Computed values

## monoclinic sulfurous dichloride [P2_1/m]
optB88-vdW results
remark: doubtful: it relaxed to a cell whose proportions differ from the given one's by over 8%; without LO-TO splitting
highest-frequency Γ mode without LO–TO splitting: 1145 1/cm

## tetragonal CGe2Sn3 [I-4m2]
DFT (PBEsol) results
formation energy per atom: 0.47 eV per atom